Simulation summary

Sn3SSe5 (space group P3m1) by rev-vdW-DF2 → a-axis length 3.836 Å, c-axis length 18.17 Å, ρ 5.615 g/cm^3, mean distance to the closest neighbouring atom 2.716 Å
1T-NbTe2 (space group P-3m1) by PBE+D3(BJ) → total DOS at the Fermi energy 0.654 states/eV per atom, average electron speed at the Fermi level 4.706 10⁵ m/s
SnO, sheet, +1% biaxial strain in its plane by DFT-PBE → min. optical phonon freq. at Γ (imag. as negative) 101.6 cm^-1
NbZn2 (space group Fd-3m) by PET-MAD-S 1.6 (machine-learned potential) → min. optical phonon freq. at Γ (imag. as negative) 101.0 cm^-1